Computed values

Zr4Si3Sb5 (space group P-4m2, #115) by r²SCAN -> real part of the dielectric function at 633 nm 17, imaginary part of the dielectric function at 633 nm 21
V2WRh5 (space group Pbam, #55) by r²SCAN -> real part of the dielectric function at 633 nm -8.5, imaginary part of the dielectric function at 633 nm 42
HfPdAuZn (space group F-43m, #216) by r²SCAN -> real part of the dielectric function at 633 nm -6.5, imaginary part of the dielectric function at 633 nm 5.9
La2GaSi2 (space group C2/m, #12) by r²SCAN -> real part of the dielectric function at 633 nm 4.3, imaginary part of the dielectric function at 633 nm 19
YCu5Zn7 (space group Imm2, #44) by r²SCAN -> real part of the dielectric function at 633 nm -15, imaginary part of the dielectric function at 633 nm 14
Ta2Pd (space group P4/nmm, #129) by r²SCAN -> real part of the dielectric function at 633 nm 3.5, imaginary part of the dielectric function at 633 nm 26
AuInGa (space group P4/nmm, #129) by r²SCAN -> real part of the dielectric function at 633 nm -4.6, imaginary part of the dielectric function at 633 nm 29
Ta2MnCo9 (space group P4/mmm, #123) by r²SCAN -> real part of the dielectric function at 633 nm 5.0, imaginary part of the dielectric function at 633 nm 33
SrPtBi2 (space group Cmcm) by r²SCAN+rVV10 -> real part of the dielectric function at 633 nm -1.1, imaginary part of the dielectric function at 633 nm 12
Ni2ZrIn (space group Pmma, #51) by r²SCAN -> real part of the dielectric function at 633 nm -4.3, imaginary part of the dielectric function at 633 nm 22
CoNiSn6 (space group C2/m, #12) by r²SCAN -> real part of the dielectric function at 633 nm -8.5, imaginary part of the dielectric function at 633 nm 26
FeRhIrAl (space group F-43m, #216) by r²SCAN -> real part of the dielectric function at 633 nm 15, imaginary part of the dielectric function at 633 nm 26
CaSc2Ga6 (space group P6/mmm, #191) by r²SCAN -> real part of the dielectric function at 633 nm 4.5, imaginary part of the dielectric function at 633 nm 26
Sr2PtAuP2 (space group P-6m2, #187) by r²SCAN -> real part of the dielectric function at 633 nm 4.4, imaginary part of the dielectric function at 633 nm 7.6
Ni2Al (space group Pnma, #62) by r²SCAN -> real part of the dielectric function at 633 nm -6.0, imaginary part of the dielectric function at 633 nm 13
NbRuRhGa (space group F-43m, #216) by r²SCAN -> real part of the dielectric function at 633 nm 23, imaginary part of the dielectric function at 633 nm 21
MnRuZn2 (space group I4/mmm) by r²SCAN -> real part of the dielectric function at 633 nm 8.3, imaginary part of the dielectric function at 633 nm 20
VCoRhZn (space group F-43m, #216) by r²SCAN -> real part of the dielectric function at 633 nm 16, imaginary part of the dielectric function at 633 nm 45
Tb2Pd2Pb (space group P4/mbm, #127) by r²SCAN -> real part of the dielectric function at 633 nm 0.47, imaginary part of the dielectric function at 633 nm 17
LiNdGe (space group P-62m) by r²SCAN -> real part of the dielectric function at 633 nm 12, imaginary part of the dielectric function at 633 nm 23
VRhB3 (space group Cmcm, #63) by r²SCAN -> real part of the dielectric function at 633 nm 4.2, imaginary part of the dielectric function at 633 nm 24
Mg3Cu2Ga9 (space group Immm) by r²SCAN -> real part of the dielectric function at 633 nm -15, imaginary part of the dielectric function at 633 nm 36
SrAg3Au2 (space group P6/mmm) by r²SCAN -> real part of the dielectric function at 633 nm -10, imaginary part of the dielectric function at 633 nm 12
MgTi4Rh5 (space group P4/mmm, #123) by r²SCAN -> real part of the dielectric function at 633 nm 4.7, imaginary part of the dielectric function at 633 nm 15
SrCaNiGa (space group R3m, #160) by r²SCAN+rVV10 -> real part of the dielectric function at 633 nm -7.7, imaginary part of the dielectric function at 633 nm 8.2
NaMn3V4O12 (space group C2/m, #12) by r²SCAN+U -> real part of the dielectric function at 633 nm 1.5, imaginary part of the dielectric function at 633 nm 3.6
ScTiRh (space group P4/nmm) by r²SCAN -> real part of the dielectric function at 633 nm -2.8, imaginary part of the dielectric function at 633 nm 28
La3YCu2 (space group Pmc2_1, #26) by r²SCAN -> real part of the dielectric function at 633 nm -7.5, imaginary part of the dielectric function at 633 nm 23
Nb2O3F3 (space group R-3m, #166) by r²SCAN -> real part of the dielectric function at 633 nm 0.55, imaginary part of the dielectric function at 633 nm 0.17
La2Pd3AgSi4 (space group P-4m2, #115) by r²SCAN -> real part of the dielectric function at 633 nm -1.7, imaginary part of the dielectric function at 633 nm 15
Ba3SrZn4 (space group P4/mmm) by r²SCAN -> real part of the dielectric function at 633 nm -4.7, imaginary part of the dielectric function at 633 nm 12
ordered Ba0.5Sr0.5Pd2 (space group F-43m, #216) by r²SCAN -> real part of the dielectric function at 633 nm 5.8, imaginary part of the dielectric function at 633 nm 22